Computed values

We ran HSE06 (partly with r2SCAN force constants) + T-matrix and Boltzmann transport on Cd on Ga's site in zinc-blende GaAs [F-43m] (charge -1, no free-carrier scattering, 1e20 defects/cm³) (remark: the same calculation in r2SCAN missed its lab check on dopants that give free carriers; the defect's scattering is probably a little low) and found that its average phonon-defect relaxation rate 1/τ at 0.5 THz, force-constant change only is 0.012 ns⁻¹, its average phonon-defect relaxation rate 1/τ at 1 THz, force-constant change only is 0.24 ns⁻¹, its average phonon-defect relaxation rate 1/τ at 1.5 THz, force-constant change only is 3.5 ns⁻¹, its average phonon-defect relaxation rate 1/τ at 2 THz, force-constant change only is 66 ns⁻¹, its average phonon-defect relaxation rate 1/τ at 3 THz, force-constant change only is 32 ns⁻¹ and its average phonon-defect relaxation rate 1/τ at 4 THz, force-constant change only is 0.99 ns⁻¹.